Simulation summary

- SiOxNy glass (N/(N+O) = 0.33): r²SCAN with HSE06's shift (remark: a learned potential made the glass) calculated Tauc band gap 5.16 eV, index of refraction at 633 nm 1.636
- amorphous Zr63Ti37 oxide: r²SCAN with HSE06's shift (remark: a learned potential made the glass) calculated Tauc band gap 4.34 eV, index of refraction at 633 nm 2.267
- Hf0.63Mg0.37OxNy glass (N/(N+O) = 0.5): r²SCAN with HSE06's shift (remark: a learned potential made the glass) calculated Tauc band gap 3.40 eV, index of refraction at 633 nm 2.310
- SiO2-B2O3-ZnO glass (18.3 mol% B2O3 and 10.7 mol% ZnO, balance SiO2): r²SCAN with HSE06's shift (remark: a learned potential made the glass) calculated Tauc band gap 6.55 eV, index of refraction at 633 nm 1.491
- amorphous Ge50Si20S30: r²SCAN with HSE06's shift (remark: a learned potential made the glass; this method failed a lab check: Tauc gap, between like materials) calculated Tauc band gap 0.884 eV
- Hf0.55Ti0.45O2 glass: r²SCAN with HSE06's shift (remark: a learned potential made the glass) calculated Tauc band gap 4.24 eV, index of refraction at 633 nm 2.229
- Si0.67B0.19Ba0.14OxNy glass (N/(N+O) = 0.58): r²SCAN with HSE06's shift (remark: a learned potential made the glass) calculated Tauc band gap 4.82 eV, index of refraction at 633 nm 1.792
- Sb56Si13Te31 glass: r²SCAN with HSE06's shift (remark: a learned potential made the glass; this method failed a lab check: Tauc gap, between like materials) calculated Tauc band gap 0.440 eV
- Ge14S47Sb19Te20 glass: r²SCAN with HSE06's shift (remark: a learned potential made the glass; this method failed a lab check: Tauc gap, between like materials) calculated Tauc band gap 1.38 eV
- amorphous Zr50Bi40Ti10 oxide: r²SCAN with HSE06's shift (remark: a learned potential made the glass) calculated Tauc band gap 3.66 eV, index of refraction at 633 nm 2.313
- La2O3-Ta2O5-HfO2-PbO glass (33.3 mol% HfO2, 19 mol% Ta2O5 and 7.9 mol% PbO, balance La2O3): r²SCAN with HSE06's shift (remark: a learned potential made the glass) calculated Tauc band gap 4.79 eV, index of refraction at 633 nm 2.090
- Ta2O5-Bi2O3-Nb2O5 glass (25 mol% Bi2O3 and 25 mol% Nb2O5, balance Ta2O5): r²SCAN with HSE06's shift (remark: a learned potential made the glass) calculated Tauc band gap 4.14 eV, index of refraction at 633 nm 2.175
- SiO2-Al2O3-B2O3-MgO glass (20.5 mol% MgO, 10.2 mol% Al2O3 and 10.2 mol% B2O3, balance SiO2): r²SCAN with HSE06's shift (remark: a learned potential made the glass) calculated Tauc band gap 6.75 eV, index of refraction at 633 nm 1.540
- B2O3/Al2O3-doped SiO2 glass (12.2 mol% B2O3 and 9.8 mol% Al2O3): r²SCAN with HSE06's shift (remark: a learned potential made the glass) calculated Tauc band gap 7.19 eV, index of refraction at 633 nm 1.490